Computed values

[r2SCAN (on a learned potential's structures, which DFT didn't relax again where its forces were small, with any size correction from that potential's own relaxations)] BaO6Te2 in Cmcm: diffusion barrier of interstitial copper along the most favourable path = 0.261 eV
[r2SCAN (on a learned potential's structures, which DFT didn't relax again where its forces were small, with any size correction from that potential's own relaxations)] SrLu2O4 in Pnma: diffusion barrier of interstitial copper along the most favourable path = 0.567 eV
[r2SCAN (on a learned potential's structures, which DFT didn't relax again where its forces were small, with any size correction from that potential's own relaxations)] Ba3Sr2Ta4O15 in P-3m1: diffusion barrier of interstitial copper along the most favourable path = 0.869 eV
[r2SCAN (on a learned potential's structures, which DFT didn't relax again where its forces were small, with any size correction from that potential's own relaxations)] orthorhombic lead zirconium oxide (remark: here with no correction for the supercell's size): diffusion barrier of interstitial copper along the most favourable path = 1.474 eV
[r2SCAN (on a learned potential's structures, which DFT didn't relax again where its forces were small, with any size correction from that potential's own relaxations)] strontium indate in Pnma: diffusion barrier of interstitial copper along the most favourable path = 0.589 eV
[r2SCAN (on a learned potential's structures, which DFT didn't relax again where its forces were small, with any size correction from that potential's own relaxations)] zircon scandium vanadate: diffusion barrier of interstitial copper along the most favourable path = 0.04 eV
[r2SCAN (on a learned potential's structures, which DFT didn't relax again where its forces were small, with any size correction from that potential's own relaxations)] calcium ferrite-type CaAl2O4 in Pnma: diffusion barrier of interstitial copper along the most favourable path = 0.265 eV
[r2SCAN (on a learned potential's structures, which DFT didn't relax again where its forces were small, with any size correction from that potential's own relaxations)] orthorhombic perovskite calcium zirconium oxide: diffusion barrier of interstitial copper along the most favourable path = 0.484 eV